bare amorphous HfO2, ligand transfer O* + NbCl5 → O-NbCl4* + Cl*, which hands Cl to a top Hf atom (originally bonded to 5 O), 1.19 nm² cell | r2SCAN+rVV10 (remark: not checked against measurements; no saddle was found; one patch of a glass that a learned potential made; the barrier from the intact adsorbed state is unknown) | activation barrier relative to the initial state 0.00 eV